DFT results

- TaCoGe [P-43m]: DFT-PBEsol volume 15.8 Å³ per atom
- TaW₂Ge [Ama2, orthorhombic]: SevenNet-0 (machine-learned potential) lowest optical phonon at the zone centre (negative if imaginary) 52.70 cm⁻¹
- RbLiSiF₆ [P312, trigonal]: DFT-r2SCAN volume 14.5 Å³ per atom
- Ta₄Ni [I4/m, tetragonal], at the lattice parameters of Ta₄Pd: DFT-PBEsol density of states within about 0.2 eV of the Fermi level 1.125 states/eV per atom
- MnIr₂Sn₄ [R3̄m, rhombohedral]: DFT-r2SCAN (remark: not the ground state; doubtful: it relaxed to a cell whose proportions differ from the given one's by over 8%) volume 19.8 Å³ per atom
- TiMoFe₂As₄ [Pm, monoclinic]: DFT-HSE06 theoretical band gap 0.00 eV
- NaLiBa2Nb4O12 [I4/mmm], at 9 GPa: CHGNet 0.3.0 (machine-learned potential) volume 12.6 Å³ per atom
- Hf₂Mn₄Al₃ [P3̄m1, trigonal], FM: PBEsol+SOC magnetic moment 0.33 μB per atom
- ordered MoOI₀.₅Cl₃.₅ [P1, triclinic], under 2 GPa pressure: HLE17 (remark: doubtful) hole mass (harmonic mean over directions) 2.445 m_e
- Hf₂CrMn₃ [R3̄m, rhombohedral], +1.2% biaxial strain parallel to (101̄0): DFT-PBEsol lattice constant c 11.83 Å, density 11.32 g/cm³, mean distance to the nearest neighbour 2.569 Å, shortest distance from Cr to its first shell of neighbours 2.429 Å, longest distance from Cr to its first shell of neighbours 2.443 Å, strain normal to the (10-10) plane -1.300 %
- Mg₂Be₂ZnTe₅ [R3m, rhombohedral], under 2 GPa pressure: DFT-r2SCAN volume 22.3 Å³ per atom
- C₂₄H₁₂B₂N₄S₄ [P1̄, triclinic], under 2 GPa pressure: rVV10 theoretical smallest direct gap 0.564 eV